Computed values

crystal, symmetry, system, theory, calculated band gap [eV]
Al2WO6, P-31m, -, DFT (r2SCAN), 2.78
NiSrBaF6, "P3m1, #156", -, DD-PBE0, 9.62
AlCu2Ni3 (0001), "P-3m1, #164", thickness t = 6.2 Å, hybrid DFT (HSE06), 0.00
ZnNiHfMg, "F-43m, #216", -, HISS+SOC, 0.00
BiCuO3 (100), "Pnma, #62", thickness t = 6.6 Å, DFT-PBEsol, 0.00
B2 RhGa, Pm-3m, "(110) surface, 4.2 Å film", GAM, 0.00
La3GeN, -, "(100)-oriented film, thickness: approx. 10 Å, indexing: ordered cell, substitution: Lu for outermost La", DFT (LDA), 0.00
Al3Cr, -, "(0001)-oriented film, roughly 9 Å in thickness, outermost Al sites occupied by In", PBEsol+SOC, 0.00